Calculated properties

* aminated monoclinic HfO2(001), with 3.8 bridging NH2 and 3.8 bridging OH per nm², then modified (NH2 replaced by Cl: 0.9 per nm²), recoil ejection of HfCl from the surface, kick along the outward normal to the group HfCl as a whole, which has 5 Hf-O bonds to the surface and whose Hf lies 2.54 Å below the highest atom, 1.06 nm² cell at 0 K, one trajectory after a recoil of 17.14 eV, the departing fragment being the kicked atoms with any ligands that hung on them, less any that have broken away: r²SCAN molecular dynamics (remark: may be off, as the trajectory didn't conserve energy well) F_max, restoring force on the departing fragment 4.84 eV/Å, Δz of the departing fragment at the maximum restoring force 0.79 Å